DFT results

compound, space group, system, functional, remark, energy of formation [eV]
TiRuNiAl, F-43m, "neutral Ni vacancy, 32-atom cell, from the pure elements", mBEEF, doubtful: it includes the strain energy of another functional's geometry, 1.64
tetragonal SrAuP (strontium gold phosphide), No. 119, "neutral Vac_P center, 30-atom supercell, referenced to the pure elements", DFT-HSE06, doubtful: it includes the strain energy of another functional's geometry, 1.70
Nb2Mo2S7Se, Pm, "neutral S vacancy (site 6 of 7), 24-atom cell, from the pure elements", rev-vdW-DF2, doubtful: it includes the strain energy of another functional's geometry, 3.26
cubic CaCu3Sn4O12 (calcium copper tin oxide), No. 204, "neutral Vac_Cu center, 40-atom supercell, referenced to the pure elements", DFT-HSE06, doubtful: it includes the strain energy of another functional's geometry, 4.96
tetragonal intermetallic LaRhNiGa2, No. 129, "neutral Vac_Ga center (5-fold site), 30-atom supercell, referenced to the pure elements", DFT-r2SCAN, -, 2.81
monoclinic NaTi5Se8 (sodium titanium selenide), No. 12, "neutral Vac_Ti center (site 3 of 3), 28-atom supercell, referenced to the pure elements", r²SCAN-L, doubtful: it includes the strain energy of another functional's geometry, 2.04
Ta2NbSb, P42/mmc, "neutral Ta-on-Sb antisite, 32-atom cell, from the pure elements", DFT-HSE06, doubtful: it includes the strain energy of another functional's geometry, 0.90
SbAsO3, -, "neutral As-on-Sb antisite in a sheet, 30-atom cell, from the pure elements", MACE-MPA-0 (machine-learned potential), -, 0.39
ZrRh8Sb2, Immm, "neutral Zr interstitial, 33-atom cell, from the pure elements", r²SCAN+SOC, -, -2.87
tetragonal Y2Pd5Si2 (yttrium palladium silicide), No. 123, "neutral Vac_Y center (12-fold site), 36-atom supercell, referenced to the pure elements", r²SCAN+SOC, doubtful, 4.37
orthorhombic NbW2MoS8 (niobium tungsten molybdenum sulfide), No. 25, "neutral S_W center (site 1 of 2), 24-atom supercell, referenced to the pure elements", MS1, doubtful: it includes the strain energy of another functional's geometry, 6.04
TaW3S5Te3, Pm, "neutral Te vacancy (site 1 of 3), 24-atom cell, from the pure elements", PET-OMat-S (machine-learned potential), doubtful: it includes the strain energy of another functional's geometry, 2.21